First-principles data

Formula	Space group	Case	Theory	Nearest-neighbor distance averaged over all atoms [Å]	Slab thickness d between the centres of the outermost atoms [Å]	Minimum atomic pair distance r_min [Å]
Cs2NbCl4I2	I4/mmm	(100) surface, 15.4 Å film	DFT-r2SCAN	2.793	15.09	2.386